{"formula": "W", "sg": "Pm-3n", "case": "I trapped at a vacancy, the lowest of the inequivalent W sites, I next to 14 W", "xc": "r²SCAN", "Bader charge of I [e]": -0.51, "Bader volume of I [Å³]": 19.6}